Calculations on YScTa2Ir4SbP3 (space group Pm) with PBEsol yield an YScTa₂Ir₄Sb₄–YScTa₂Ir₄P₄ mixing energy (Pm endmembers as reference) of 21.21 meV per atom.